Simulation summary

We ran r2SCAN+rVV10//PBE0-D3(BJ) on the gas-phase reaction Sc(Me-amd)Cp2 → Sc(CH3NC(CH2)NCH3)Cp + CpH (Me-amd: N,N'-dimethylacetamidinate) (remark: the same calculation in ωB97M-V missed its lab check on main-group barriers; the saddle lies below the separated products) and found that its activation enthalpy ΔH‡ at 298 K, one step is 202.0 kJ mol⁻¹.
When acetic acid adsorbed on amorphous SiO2 film surface with an areal OH density of 4.1/nm² (surface cell area 1.45 nm²) is calculated with rev-vdW-DF2//r2SCAN+rVV10 (remark: not checked against measurements; one patch of a glass that a learned potential made; the slab has a lower form), the molecular adsorption energy, E(surface + molecule) − E(surface) − E(molecule) is -1.05 eV.
When an O atom (neighbours Ga at 1.84 Å (which has 4 O), Ga at 1.85 Å (4 O), In at 2.15 Å (6 O)) in a-InGaZnO4 (cooling rate 3 K/ps) (quenched structure 2, no defects, broadening of 1 eV, energy axis shifted so the ZnO peak matches experiment) is calculated with LAK with a full core hole on r2SCAN geometries (remark: not checked against measurements; a learned potential made the glass), the absolute height of the 1st of 4 peaks in the oxygen K-edge absorption spectrum is 0.90 Mb, the σ_peak (O K-edge, 2nd of 4 peaks) is 0.80 Mb, the σ_abs at the 3rd of 4 O K-edge peaks is 0.92 Mb and the O K-edge absorption cross section at the 4th of 4 peaks is 0.41 Mb.
We ran ωB97M-V with measured sublimation enthalpies on the reaction Rh(acac)(CO)2(g) + 3 N2O(g) → Rh(s) + 7 CO(g) + 7/2 H2(g) + 3 N2(g) (acac: acetylacetonate) (remark: this method missed its lab check) and found that its heat of reaction at 298 K (ΔH) is -4.18 eV.
When monoclinic (P21/c) ZrO2 with Sc on 6.25% of the cation sites and compensating vacancies on 1.56% of the O sites (clamped to the polar phase's (111) plane at -1% biaxial strain, in its own lowest orientation, one quasi-random Zr30Sc2O63 cell) is calculated with r2SCAN+rVV10 (remark: the monoclinic phase is strongly distorted), the Born effective charge Z* of Sc (average) is 3.94 e, the Born effective charge Z* of Zr (average) is 5.31 e and the Born effective charge Z* of O (average) is -2.65 e.
When a polycrystalline CsCl-type RhAl interconnect line with a 1 nm nonconducting liner (trench twice as deep as wide, 295 K, diffuse walls, grain length a third of the conductor's width) is calculated with r2SCAN + a Boltzmann-Landauer line model (remark: not checked against measurements; some of the line model's inputs missed their lab checks; the grain boundaries' resistance may not be converged), the line resistance per unit length at 12 nm trench width is 6190 Ω/μm.
When the reaction SnCl2(NH3)(g) + e⁻ → SnCl(NH3)⁺(g) + Cl(g) + 2e⁻ is calculated with r2SCAN-D4//ωB97X-D3(BJ) (remark: not checked against measurements), the 0 K thermochemical threshold energy is 10.40 eV.
When the loss of one H atom from adsorbed COH to the Al/Sc-terminated Al3Sc(111) surface, leaving CO* and H* is calculated with harmonic transition-state theory on RPBE//rev-vdW-DF2, the log10 k_fwd (s⁻¹) at 200 °C is 8.5, the log10 k_fwd (s⁻¹) at 300 °C is 9.3, the log10 k_fwd (s⁻¹) at 400 °C is 9.9 and the log10 of the site-normalized backward rate constant in s⁻¹ at unit coverages, 300 °C is -3.6.
When randomly placed Mo vacancies in Al5Mo [R-3c] (6.2 per 100 lattice sites, or 38% of the Mo sites) is calculated with PBEsol, the N(EF) is 0.33 states/(eV atom).
When the reaction PtF* + H* → Pt* + HF* on Si-terminated PtSi(011) (axes b < a < c) is calculated with rev-vdW-DF2, the Pt–F distance in the transition state, breaking bond is 2.08 Å, the forming F-H bond distance at the TS is 1.47 Å, the imaginary frequency of the transition state (magnitude, rigid slab) is 379 cm⁻¹, the q_Bader(ads) at the TS is -0.89 e and the ZPE correction to the forward barrier is -0.08 eV.
When an isolated neutral Sc–Pt atom pair (ΔE = E_pair − ΣE_atom, lowest electronic state identified) is calculated with scalar-relativistic Hartree-Fock (remark: not checked against measurements), the interaction potential at an internuclear distance of 0.7 Å is 691.4 eV, the interaction potential at an internuclear distance of 0.8 Å is 401.2 eV and the interaction potential at an internuclear distance of 0.9 Å is 239.6 eV.
When the polar Pca2₁ phase of ZrO2 with 6.25 cat.% Si and 6.25 cat.% Ce (zero stress, single Zr28Si2Ce2O64 SQS, single domain, axis 1 ∥ long axis, axis 3 ∥ P (fluorite reference)) is calculated with r2SCAN+rVV10 (remark: not checked against measurements), the piezoelectric stress constant e33 is -2.09 C m⁻², the piezoelectric stress constant e31 is -2.06 C m⁻², the piezoelectric stress constant e32 is -2.24 C m⁻², the piezoelectric stress constant e15 is -0.33 C m⁻² and the piezoelectric stress constant e24 is 1.00 C m⁻².
When wurtzite GaN with Er on 4.17% of the cation sites (stress-free, one quasi-random Ga46Er2N48 cell) is calculated with r2SCAN (remark: not checked against measurements), the open-circuit longitudinal sound velocity along the c axis is 7.71 km/s.
When an O atom (bonded to 2 In and 1 Ga; 2.89 Å from the defect) at interstitial H (charge +1; as a hydroxyl; nearest metals In at 2.7 Å, In at 2.8 Å, In at 2.8 Å, Ga at 3.0 Å and In at 3.2 Å) in amorphous indium gallium oxide with an atomic In:Ga ratio of 3:1 is calculated with r2SCAN (remark: not checked against measurements; a learned potential made the glass; includes a lasting rearrangement of the glass; without the cell's charged background, about 0.2 eV higher per unit of positive charge; with the core hole its sign may differ), the initial-state chemical shift of the O 1s binding energy from its mean in the defect-free film is -0.09 eV and the initial-state oxygen 1s core-electron binding energy minus that of the same atom without the defect is 0.08 eV.
When the 180° wall between polar domains on the (11-20) plane of wurtzite BN (armchair polarity-inversion boundary at +2% biaxial strain across the c axis) is calculated with HSE06 on r2SCAN+rVV10 geometries (remark: not checked against measurements; small changes of the gap are unreliable), the calculated E_gap (of a single domain, on the supercell's k-mesh) is 6.63 eV, the calculated E_gap (with the walls, on the supercell's k-mesh) is 6.60 eV, the E_VBM − E_VBM(single domain) is -0.03 eV and the CBM shift with respect to the single domain is -0.06 eV.
We ran LC-ωPBE-D3(BJ)/SMD//B3LYP-D4 on OH⁻-induced Si–N scission of Si(OSiH3)2(NH2)-NHSiH3 (SiON cluster model) in water (3 added explicit waters, c(etchant) = 1 mol/L, along the associative path) (remark: this method missed its lab check; the change with temperature is unreliable; probably overstates the barrier, as another protonated group would leave first; ωB97M-V's Si-N barriers are far below those from measured etch rates) and found that its base-10 logarithm of the per-bond Eyring rate in s⁻¹ at 80 °C and an etchant concentration of 1 mol L⁻¹ is 2.9.
We ran rev-vdW-DF2 on N on S's site in free-standing monolayer PdS2 (pentagonal) (remark: a lower bound, as the guest's own compounds aren't counted; not checked against measurements) and found that its formation energy at q = 0 under sulfur-rich conditions with N2 gas as the nitrogen source is 2.01 eV and its formation energy at q = 0 under palladium-rich conditions with N2 gas as the nitrogen source is 1.72 eV.
We ran r2SCAN-D4//ωB97X-D3(BJ) on an intermediate minimum on the potential energy surface for the gas-phase oxidative addition RhCl(CO) + SiH2Cl2 → RhH(SiHCl2)Cl(CO) (triplet state, old and new bonds both present) (remark: not checked against measurements) and found that its ΔH_298 with respect to the isolated reactants is -63.0 kJ mol⁻¹.
We ran r2SCAN + T-matrix and Boltzmann transport on W on Ga's site in zinc-blende GaP [F-43m] (charge +1, 2 unpaired electrons, no free-carrier scattering, 1e20 defects/cm³) (remark: this method missed its lab check on dopants that give free carriers; the defect's scattering is probably a little low; leaves out scattering by the defect's spin or reorientation) and found that its mean phonon relaxation rate due to defect scattering at 0.5 THz is 0.030 ns⁻¹, its mean phonon relaxation rate due to defect scattering at 1 THz is 0.57 ns⁻¹, its mean phonon relaxation rate due to defect scattering at 1.5 THz is 4.4 ns⁻¹, its mean phonon relaxation rate due to defect scattering at 2 THz is 33 ns⁻¹ and its mean phonon relaxation rate due to defect scattering at 3 THz is 57 ns⁻¹.
When Lu2Ir3Si5 [Ibam] (r2SCAN structure, axes c < a < b) is calculated with PBEsol, the resistivity–mean free path product for transport along a, constant-λ approximation is 34.0 ×10⁻¹⁶ Ω m², the ρ₀λ product along b (constant mean free path approximation) is 30.6 ×10⁻¹⁶ Ω m², the ρ₀λ product along c (constant mean free path approximation) is 23.1 ×10⁻¹⁶ Ω m² and the resistivity × mean free path (constant MFP, based on direction-averaged conductivity) is 28.5 ×10⁻¹⁶ Ω m².
When gaseous Ta(NMe2) (name: (dimethylamido)tantalum) is calculated with r2SCAN-D4//ωB97X-D3(BJ) (remark: not checked against measurements; not a one-electron transition, so may not be a spectrum's first strong band), the vertical ionisation energy (VIE) is 6.45 eV.
We ran r2SCAN on substitutional beryllium on the hafnium site in monoclinic hafnium dioxide (charge -2, C1 symmetry, local vibrational mode: the 2nd highest of 2) (remark: its lab check passed, but had no case like this; may lie within the host's longitudinal optical band) and found that its vibrational frequency in the harmonic approximation is 863 cm⁻¹ and its harmonic wavenumber after ¹⁶O → ¹⁸O isotopic substitution of one oxygen atom 1.55 Å from the defect's beryllium is 847 cm⁻¹.
When the reaction N-[C2H6ClSi]* + MoO2Cl2 → N-MoOCl2(O[C2H6ClSi])* at a full inhibitor layer of dichlorodimethylsilane (bound by SiMe2Cl2 + H* → SiC2H6Cl* + HCl; 2.6 per nm²) on amorphous Si3N4, surface groups: 4.3 NH2/nm² + 4.3 NH/nm² (surface cell area 1.16 nm²) is calculated with r2SCAN+rVV10 (remark: not checked against measurements; its edge-sharing tetrahedra may be unusually reactive; one patch of a glass that a learned potential made; the slab has a lower form), the energy of the adsorbed products relative to the separated reactants is -0.65 eV.
We ran ωB97X-D3(BJ) on the transition state of the gas-phase silylation Ru(Me-amd)2(CO)2 + SiH4 → Ru(Me-amd)(SiH3)(CO)2 + HMe-amd (singlet path; HMe-amd: N,N'-dimethylacetamidine, Me-amd: N,N'-dimethylacetamidinate) and found that its bond-forming H···N distance is 1.83 Å and its Mayer bond order (MBO) of the H–N bond being formed is 0.04.
We ran DD-PBE0 on HSE06 geometries on interstitial titanium in Si (elemental silicon) (charge +2, spin 1, about C3v symmetry, nucleus: Ti with 10 Si at 2.48 to 2.81 Å, part of the defect and with the most spin) (remark: transition-metal guests' couplings missed their lab check; the orbital term is left out, and may be large) and found that its dipolar hyperfine constant T for ⁴⁷Ti (A∥ = a_iso + 2T) is 2.12 MHz.
We ran r2SCAN on r2SCAN+rVV10 geometries on a C atom (in C3H9Si; bonded to 3 H and Si; one of 3 alike) of the adsorbed product of the step O-H* + SiMe3(NMe2) → O-SiMe3* + HNMe2 on am-Al2O3 with a surface OH concentration of 7.2 per nm² (0.90 nm⁻² coverage) (remark: one small patch, and a learned potential made the glass; the surface is metastable, as it has a lower form; the product may have lower forms) and found that its C Bader charge (ground state) is -0.61 e, its QTAIM charge of C in the presence of the core hole, including the hole's charge is -1.35 e and its adsorbate Bader electron gain in the core-hole state (overstates charge transfer) is 0.07.
We ran HSE06 ΔSCF on r2SCAN geometries on In-Ga-Zn oxide (amorphous, 1:3:2 metal atomic ratio) (defectless) (remark: such values missed their lab check; a learned potential made the glass) and found that its change in the mean binding-energy difference O 1s less In 3d (relative to crystalline In2O3, highest of 6 quenched samples) is 0.41 eV, its 1σ of Δ⟨EB(O 1s) − EB(In 3d)⟩ over 6 quenched samples is 0.13 eV, its change in the mean binding-energy difference O 1s less Zn 2p (relative to crystalline ZnO, mean over 6 quenched samples) is -0.20 eV, its change in the mean binding-energy difference O 1s less Zn 2p (relative to crystalline ZnO, lowest of 6 quenched samples) is -0.31 eV, its change in the mean binding-energy difference O 1s less Zn 2p (relative to crystalline ZnO, highest of 6 quenched samples) is -0.09 eV and its 1σ of Δ⟨EB(O 1s) − EB(Zn 2p)⟩ over 6 quenched samples is 0.08 eV.
When gaseous SeH(OiPr)⁺ (doublet, cation of: hydrido(isopropoxo)selenium) is calculated with ωB97X-D3(BJ) (remark: the ion is at best metastable), the energy of zero-point vibrations is 2.908 eV.
When interstitial hydrogen near the interface between amorphous Al2O3 and the underlying amorphous InGaZn4O7 (on the a-Al2O3 side, 1.5 Å from interface 2, bonds: 1 O at charge +1, 2 In at charge -1) is calculated with r2SCAN (remark: one site in one model; one charge is only metastable; its depth differs with its charge; the same calculation in HSE06 missed its lab check), the +1/-1 trap level above the valence band edge of amorphous InGaZn4O7 is 2.37 eV.
We ran r2SCAN on an excess Ru atom in non-crystalline HfO2 (charge state q = 0, lowest-energy site per supercell, averaged over supercells) (remark: this method missed its lab check; a learned potential made the glass) and found that its distance between Ru and the closest atom is 2.04 Å.
When a Zn atom (bonded to 4 O at 1.88 to 2.04 Å) in In-Ga-Zn oxide (amorphous, 1:3:6 metal atomic ratio) (no defects, quench #3) is calculated with r2SCAN with semicore states (remark: such values missed their lab check; a learned potential made the glass; the sign means little, as η is near 1), the zinc-67 quadrupolar coupling C_Q is -22.0 MHz.
We ran rev-vdW-DF2 on an adatom of H on free-standing monolayer MoS2 (2H) under 4% biaxial tension and found that its ground-state charge for electron chemical potential at midgap is 1 e.